Calculated properties

With r2SCAN+rVV10, we obtain for the (0001) surface plane of NiPtTe2 in R3m an OH adsorption energy E_ads from the exchange-correlation functional used in this trial of 0.83 eV.

Calculations on the (100) surface plane of GdGaO3 in Pnma (slab: large) with DFT (r2SCAN) yield an OH adsorption energy E_ads from the exchange-correlation functional used in this trial of 0.93 eV.